Task: estimate the at 2090 nm, r²SCAN carried to HSE06's gap by Miller's rule result for ordered Mg0.5Cd0.5S (space group F-43m) (wavelength: 2090).
Answer: largest effective NLO coefficient among phase-matching directions at 2090 nm 0.00 pm/V, NLO FOM d²/n³ (phase-matched, 2090 nm) 0.00 pm²/V², d_powder(2090 nm) 4.07 pm/V and maximum SHG coefficient d for parallel pump and harmonic polarizations at 2090 nm 5.56 pm/V

Q: What does at 2090 nm, r²SCAN carried to HSE06's gap by Miller's rule give for BaSi3P2S4 (space group C2) (wavelength: 2090)?
A: The largest effective NLO coefficient among phase-matching directions at 2090 nm is 14.12 pm/V, the NLO FOM d²/n³ (phase-matched, 2090 nm) is 14.35 pm²/V², the d_powder(2090 nm) is 13.59 pm/V and the maximum SHG coefficient d for parallel pump and harmonic polarizations at 2090 nm is 23.03 pm/V.